crystal; symmetry; system; functional; calculated electronic band gap [eV]
Al2NP; P-6m2; at 6 GPa; r2SCAN; 0.00